{"compound": "clean RuAl(110) surface", "system": "surface Al atom (bonded to 6 Ru and 4 Al, and to Cl of the adsorbate; 0.1 Å below the adsorbate-free surface's top heavy atom; one of 3 alike) beside reacted Si2Cl6 (split into Cl3Si2 (on Ru) and 3 × Cl (on Al and Ru)), coverage 1.00 per nm²", "method": "PBEsol ΔSCF on r2SCAN+rVV10 geometries", "remark": "its lab check passed, but had no case like this; its calibration, in a metal, may not carry over; other products may be lower", "core-level Al 2p3/2 binding energy (from the Fermi level, calibrated to one measured line) [eV]": 72.27}
{"compound": "clean α-Al2O3(0001) slab", "system": "surface Al atom (bonded to 3 O, and to Cl of the adsorbate; 0.4 Å above the adsorbate-free surface's top heavy atom; one of 2 alike) beside the adsorbed product of the step HfCl4 → HfCl3* + Cl*, coverage 0.73 per nm²", "method": "HSE06 ΔSCF on r2SCAN+rVV10 geometries", "remark": "its lab check passed, but had no case like this; its calibration, in a metal, may not carry over; the product may have lower forms", "core-level Al 2p3/2 binding energy (from the vacuum level of the adsorbate-free surface, calibrated to one measured line) [eV]": 78.66}
{"compound": "bare NiAl(110)", "system": "surface Al atom (bonded to 2 Ni and Al, and to 2 F and Cl of the adsorbate; 1.5 Å above the adsorbate-free surface's top heavy atom) beside reacted ClF3 (split into Cl (on Al and Ni) and 3 × F (on Al)), coverage 1.08 per nm²", "method": "r2SCAN ΔSCF on r2SCAN+rVV10 geometries", "remark": "its lab check passed, but had no case like this; its calibration, in a metal, may not carry over; other products may be lower", "core-level Al 2p3/2 binding energy (from the Fermi level, calibrated to one measured line) [eV]": 73.62}
{"compound": "clean AlN(10-10) surface", "system": "surface Al atom (bonded to 3 N, and to O of the adsorbate; 0.1 Å above the adsorbate-free surface's top heavy atom) beside reacted H2O (split into OH (on Al) and H (on N)), coverage 1.08 per nm²", "method": "PBEsol ΔSCF on r2SCAN+rVV10 geometries", "remark": "its lab check passed, but had no case like this; its calibration, in a metal, may not carry over; other products may be lower", "core-level Al 2p3/2 binding energy (from the vacuum level of the adsorbate-free surface, calibrated to one measured line) [eV]": 77.76}